DFT results

| crystal | space group | system | functional | DOS within ~0.4 eV of EF [states/eV per atom] |
|---|---|---|---|---|
| SrGaAl2Si | P-3m1, No. 164 | - | r2SCAN+SOC | 0.295 |
| Mo5B6 | Cmmm | V substituting for Mo (site 1 of 3), 10% V | r²SCAN | 0.375 |